Compound & Case & Theory & Remark & Result \\
\hline
O-covered Mo(110) (0.50 ML, threefold sites, 2×1) & O atom (bonded to C and Hf, and to 2 Mo of the surface) of intact adsorbed Hf(OMe)4, coverage 0.89 per nm² & RPBE ΔSCF on r2SCAN+rVV10 geometries & not checked against measurements & core-level O 1s binding-energy shift (relative to O bonded to C and Hf in gaseous Hf(OMe)4, after adding the adsorbate-free surface's work function) -0.42 eV \\
amorphous ZrO2/amorphous Al2O3 heterostructure & O atom (bonded to 3 Al at 1.73 to 2.00 Å; 4.0 Å from the defect's centre; 2.6 Å into the amorphous Al2O3 from the interface) at interstitial H (charge -1; 0.3 Å into the amorphous ZrO2 from the interface) in a stack & r2SCAN ΔSCF on HSE06 geometries & atoms' shifts narrowly missed their lab check; one small model of the interface & O 1s binding energy shift with respect to the same atom without the defect -0.21 eV \\
Ru(0001), with a quarter layer of O in hcp hollows (2×2) & O atom (bonded to C, and to Ru of the surface) of intact adsorbed EtCOOH, coverage 0.99 per nm² & PBEsol ΔSCF on r2SCAN+rVV10 geometries & not checked against measurements & core-level O 1s binding-energy shift (relative to O bonded to C in gaseous EtCOOH, after adding the adsorbate-free surface's work function) -0.67 eV \\
amorphous In-Ga-Zn oxide (In:Ga:Zn = 10:1:1) & O atom (neighbours In at 2.09 Å (which has 5 O), In at 2.15 Å (5 O), In at 2.31 Å (5 O), In at 2.51 Å (5 O); 2.47 Å from the defect) at an O vacancy (charge +2; the missing O was bonded to 4 In; nearest metals In at 2.2 Å, In at 2.5 Å, In at 2.6 Å, In at 2.6 Å and In at 3.7 Å) & HSE06 ΔSCF on r2SCAN geometries & not checked against measurements; a learned potential made the glass; without the cell's charged background, about 0.2 eV higher per unit of positive charge & O 1s binding energy relative to the average for oxygen in the defect-free film 0.55 eV \\
melt-quenched amorphous InGaZnO4 (quench rate 3 K/ps) & O atom (neighbours Ga at 1.96 Å (which has 5 O), In at 2.16 Å (5 O), In at 2.19 Å (6 O), In at 2.21 Å (4 O); 2.52 Å from the defect) at an O vacancy holding one H (charge +1; as H on metal; the missing O was bonded to 3 Ga; nearest metals Ga at 1.6 Å, Ga at 2.1 Å, Ga at 2.7 Å, Ga at 2.8 Å and In at 3.3 Å) & LAK ΔSCF on r2SCAN geometries & not checked against measurements; a learned potential made the glass; includes a lasting rearrangement of the glass; without the cell's charged background, about 0.2 eV higher per unit of positive charge & O 1s binding energy relative to the average for oxygen in the defect-free film -0.02 eV \\
amorphous Ga-Zn oxide (Ga:Zn = 5:1) & O atom (neighbours Ga at 1.90 Å (which has 4 O), Ga at 1.95 Å (5 O), Ga at 2.01 Å (5 O), Zn at 2.03 Å (5 O)), defect-free, quenched sample 1 & r2SCAN ΔSCF & not checked against measurements; a learned potential made the glass & O 1s binding energy relative to the average for oxygen in the defect-free film 0.36 eV \\
c-In2O3 & defect pair of an oxygen vacancy and gallium replacing indium, charge +2, on the In site with 6 O at 2.13 to 2.23 Å, atom: O with 1 Ga at 1.96 Å and 3 In at 2.14 to 2.41 Å, 2.0 Å from the defect & r2SCAN ΔSCF & such values missed their lab check & O 1s binding energy shift with respect to the pristine bulk 1.06 eV; initial-state O 1s binding-energy shift with respect to the pristine crystal 1.21 eV; final-state contribution to the O 1s core-level shift relative to the perfect crystal -0.15 eV \\
amorphous In-Zn oxide (In:Zn = 1:1) & O atom (of a hydroxyl; neighbours Zn at 2.17 Å (which has 5 O), In at 2.28 Å (6 O), In at 2.30 Å (6 O); H at 0.972 Å; 0.97 Å from the defect) at interstitial H (charge -1; as a hydroxyl; nearest metals In at 2.3 Å, In at 2.7 Å, Zn at 2.8 Å, In at 2.8 Å and Zn at 3.0 Å) & r2SCAN ΔSCF & a learned potential made the glass; it may ionize in a larger cell; metals trap two of the electrons, and in HSE06 such forms are almost never as stable as charge +1; includes a lasting rearrangement of the glass; without the cell's charged background, about 0.2 eV higher per unit of positive charge & O 1s binding energy relative to the average for oxygen in the defect-free film 1.24 eV \\
alpha-Al2O3 & carbon replacing oxygen, charge +2, atom: O with 1 C at 1.60 Å and 3 Al at 1.91 to 1.98 Å, 1.6 Å from the defect & PBEsol ΔSCF on r2SCAN geometries & such values missed their lab check & O 1s binding energy shift with respect to the pristine bulk 2.18 eV \\
α-cristobalite SiO2(101) slab with single (Q3) silanols at a coverage of 4.9 nm⁻² & O atom (in C4H10AlO4; bonded to H and O; accepting an H bond from O, donating an H bond to O) of the adsorbed product of the step O-AlMe(OiPr)* + O3 → O-Al(OiPr)(CH2-OOOH)* (earlier: AlMe2(OiPr) monomer binds at O-H and loses Me as CH4), coverage 0.61 per nm² & r2SCAN ΔSCF on r2SCAN+rVV10 geometries & not checked against measurements; the product may have lower forms; less sure, as electrons probably drifted into a level that the hole pulls down & chemical shift ΔEb of the oxygen 1s binding energy relative to oxygen bonded to oxygen in O3 vapour -2.41 eV; final-state contribution to the O 1s core-level shift relative to O bonded to O in gas-phase O3 -1.95 eV \\
amorphous In-Ga-Zn oxide (In:Ga:Zn = 1:4:1) & O atom (of a hydroxyl; neighbours Ga at 2.01 Å (which has 5 O), Ga at 2.12 Å (6 O), In at 2.26 Å (5 O); H at 0.989 Å; 0.99 Å from the defect) at interstitial H (charge +1; as a hydroxyl; nearest metals Ga at 2.4 Å, Ga at 2.5 Å, Ga at 2.6 Å, Ga at 2.6 Å and In at 2.7 Å) & LAK ΔSCF on r2SCAN geometries & a learned potential made the glass; without the cell's charged background, about 0.2 eV higher per unit of positive charge & O 1s binding energy relative to the average for oxygen in the defect-free film 1.62 eV \\
a-InGaZnO (In:Ga:Zn = 2:1:2) & O atom (neighbours Ga at 1.84 Å (which has 4 O), Zn at 1.98 Å (4 O), Zn at 2.05 Å (3 O), Zn at 2.08 Å (4 O); 2.99 Å from the defect) at an O vacancy holding two H (charge 0; as two H on metals; the missing O was bonded to 1 In, 1 Ga and 2 Zn; nearest metals Zn at 2.0 Å, Zn at 2.0 Å, Ga at 2.5 Å, In at 2.8 Å and Zn at 3.1 Å) & LAK ΔSCF on r2SCAN geometries & not checked against measurements; a learned potential made the glass; includes a lasting rearrangement of the glass & O 1s binding energy relative to the average for oxygen in the defect-free film 0.74 eV \\